{"compound": "PtF₄ (platinum(IV) fluoride)", "space_group": "Fdd2, orthorhombic", "system": "(100) surface plane, 13.9 Å thick film", "method": "PET-OMat-S+D3(BJ) (machine-learned potential)", "surface energy per unit area [J m-2]": 0.80}
{"compound": "K₄HgP₂ (11-20) surface", "space_group": "R-3m, rhombohedral", "system": "8.4 Å thick film", "method": "PBE", "remark": "doubtful: it includes the strain energy of another functional's geometry", "surface energy per unit area [J m-2]": 0.31}
{"compound": "polar orthorhombic zirconium oxide (100) surface", "system": "5.3 Å thick film", "method": "PBEsol", "remark": "doubtful: it includes the strain energy of another functional's geometry", "surface energy per unit area [J m-2]": 1.28, "expt.": "ZrO2 (amorphous): mean surface energy = 0.7 J/m² (surface enthalpy, derived from calorimetric data)"}
{"compound": "Y₂Sc₂Si₃ (11-20) surface", "space_group": "P-6m2, hexagonal", "system": "7.1 Å thick film", "method": "CHGNet 0.3.0 (machine-learned potential)", "surface energy per unit area [J m-2]": 0.78}
{"compound": "Zr5Te4", "space_group": "I4/m", "system": "(110) surface, 15.2 Å film", "method": "r2SCAN", "surface energy per unit area [J m-2]": 0.50}
{"compound": "HfZrNbN3", "space_group": "I4mm", "system": "(110) surface, 8.9 Å film", "method": "PW91", "remark": "doubtful: it includes the strain energy of another functional's geometry", "surface energy per unit area [J m-2]": 1.29}
{"compound": "Th₃B₂C₃ (110) surface", "space_group": "P2/m, monoclinic", "system": "7.8 Å thick film", "method": "PBEsol", "surface energy per unit area [J m-2]": 1.25}
{"compound": "Cu3Al", "space_group": "Pmmn", "system": "(100) surface, 4.2 Å film", "method": "EAM (force field)", "surface energy per unit area [J m-2]": 1.26}
{"compound": "stishovite (silicon dioxide)", "space_group": "P4₂/mnm, tetragonal", "system": "(110) surface plane, 15.0 Å thick film", "method": "BKS (force field)", "surface energy per unit area [J m-2]": 2.94, "expt.": "SiO2 (amorphous): mean surface energy = 0.26 J/m² (siloxane (Si-O-Si) surface)"}
{"compound": "alpha-moly disilicide (001) surface", "space_group": "I4/mmm, tetragonal", "system": "3.9 Å thick film", "method": "PBE", "surface energy per unit area [J m-2]": 2.28}
{"compound": "ordered Ga₀.₂₅Al₀.₇₅As (11-20) surface", "space_group": "R3m, rhombohedral", "system": "10.0 Å thick film", "method": "MACE-MPA-0 (machine-learned potential)", "surface energy per unit area [J m-2]": 0.64}
{"compound": "Hg₂ZnTeS₂ (100) surface", "space_group": "Imm2, orthorhombic", "system": "6.4 Å thick film", "method": "Stillinger-Weber (force field)", "surface energy per unit area [J m-2]": 0.68}
{"compound": "ordered Sn₀.₅Si₀.₅O₂ (100) surface", "space_group": "P-42₁m, tetragonal", "system": "8.9 Å thick film", "method": "LDA", "surface energy per unit area [J m-2]": 1.36}
{"compound": "In₂S₃ (indium sulphide)", "space_group": "R-3, rhombohedral", "system": "(11-20) surface plane, 6.5 Å thick film", "method": "PBE+D3", "remark": "doubtful: it includes the strain energy of another functional's geometry", "surface energy per unit area [J m-2]": 0.44}
{"compound": "ordered Mg₀.₅Zn₀.₅Se (11-20) surface", "space_group": "P3m1, trigonal", "system": "8.3 Å thick film", "method": "PBE", "surface energy per unit area [J m-2]": 0.32}
{"compound": "C54 titanium disilicide (100) surface", "space_group": "Fddd, orthorhombic", "system": "6.0 Å thick film", "method": "PET-OMat-S (machine-learned potential)", "surface energy per unit area [J m-2]": 2.01}
{"compound": "ordered Hf₀.₅Zr₀.₅O₂ (010) surface", "space_group": "P2₁/m, monoclinic", "system": "7.1 Å thick film", "method": "r2SCAN+rVV10", "remark": "doubtful: it includes the strain energy of another functional's geometry", "surface energy per unit area [J m-2]": 1.50}
{"compound": "InGaAlAs₃ (11-20) surface", "space_group": "P3m1, trigonal", "system": "6.2 Å thick film", "method": "PBE", "remark": "doubtful: it includes the strain energy of another functional's geometry", "surface energy per unit area [J m-2]": 0.59}
{"compound": "beta-gold monoselenide (010) surface", "system": "7.5 Å thick film", "method": "PBEsol", "surface energy per unit area [J m-2]": 0.89}
{"compound": "Sr₂TiSnO₆ (100) surface", "space_group": "I4/m, tetragonal", "system": "5.6 Å thick film", "method": "SevenNet-0+D3(BJ) (machine-learned potential)", "surface energy per unit area [J m-2]": 1.12}
{"compound": "Mo₂Ni₃P (10-10) surface", "space_group": "P6₃/mmc, hexagonal", "system": "12.2 Å thick film", "method": "PET-OMat-S (machine-learned potential)", "surface energy per unit area [J m-2]": 2.34}
{"compound": "MoFeP", "space_group": "Pnma", "system": "(010) surface, 3.6 Å film", "method": "MACE-MPA-0 (machine-learned potential)", "surface energy per unit area [J m-2]": 2.49}
{"compound": "CuBiTeSe (010) surface", "space_group": "Pmc2₁, orthorhombic", "system": "4.4 Å thick film", "method": "PW91", "remark": "doubtful: it includes the strain energy of another functional's geometry", "surface energy per unit area [J m-2]": 0.12}
{"compound": "AuAg (10-10) surface", "space_group": "R-3m, rhombohedral", "system": "4.2 Å thick film", "method": "EAM (force field)", "surface energy per unit area [J m-2]": 1.10}
{"compound": "NiAs-type SnCu (10-10) surface", "system": "14.3 Å thick film", "method": "PBEsol", "surface energy per unit area [J m-2]": 0.96}
{"compound": "NbRuCoAl", "space_group": "P4mm", "system": "(110) surface, 4.3 Å film", "method": "PBE", "remark": "doubtful: it includes the strain energy of another functional's geometry", "surface energy per unit area [J m-2]": 1.79}
{"compound": "ordered GaP₀.₂As₀.₈ (11-20) surface", "space_group": "R3m, rhombohedral", "system": "6.0 Å thick film", "method": "PET-OMat-S (machine-learned potential)", "surface energy per unit area [J m-2]": 0.61}
{"compound": "LaNbO₄ (lanthanum orthoniobate)", "space_group": "I4₁/a, tetragonal", "system": "(001) surface plane, 11.7 Å thick film", "method": "LDA", "remark": "doubtful: it includes the strain energy of another functional's geometry", "surface energy per unit area [J m-2]": 0.91}
{"compound": "NiCu2Al3", "space_group": "P-3m1", "system": "(10-10) surface, 7.1 Å film", "method": "EAM (force field)", "surface energy per unit area [J m-2]": 1.24}
{"compound": "HfO2", "space_group": "P42/nmc", "system": "(100) surface, 5.4 Å film", "method": "LDA", "remark": "doubtful: it includes the strain energy of another functional's geometry", "surface energy per unit area [J m-2]": 2.27}
{"compound": "KO₃Br (11-20) surface", "space_group": "R3m, rhombohedral", "system": "18.1 Å thick film", "method": "PBE", "surface energy per unit area [J m-2]": 0.11}
{"compound": "CdSn₂Te₃ (10-10) surface", "space_group": "P-3m1, trigonal", "system": "15.5 Å thick film", "method": "PBE", "surface energy per unit area [J m-2]": 0.23}